Calculated properties

r2SCAN+D3(BJ) predicts that a sheet of Mo2VSe5Te (space group Cm) (1 layer) (remark: doubtful) has an ionization energy of 5.63 eV.